DFT results

[transition-state theory on optB88-vdW//r2SCAN+rVV10] clean Ru(0001), reaction HfCp(NMe2)3 → Hf(C5H5)(NMe2)2* + NMe2* (HfCp(NMe2)3 = (cyclopentadienyl)tris(dimethylamido)hafnium) at a full inhibitor layer of butylphosphonic acid (bound by BuPO3H2 → PC4H10O3* + ½ H2; 5.7 per nm²), less one molecule per cell,, 1.57 nm² surface unit cell, gas-phase pressure of 10 Pa (remark: not checked against measurements; a surface atom is drawn up, over an unknown barrier; from a constrained structure, not a true saddle; its electronic state is in doubt; the reference layer relaxed to a lower form; with estimated vibrations): log10 of the rate constant of the reaction from the adsorbed state in s⁻¹ (250 °C) = -62.5
[LC-ωPBE-D3(BJ)/SMD//B3LYP-D4 with no outer waters] the aqueous equilibrium [Au(H2O)2]⁺ + C2H4NO2⁻ ⇌ [Au(C2H4NO2)(H2O)] + H2O, ligand, in any protonation state: glycinate (remark: the same calculation in ωB97M-V/SMD missed its lab check; the method's mean absolute error on like measurements is 8.8 log units): log10 of the binding constant at 25 °C = 16.2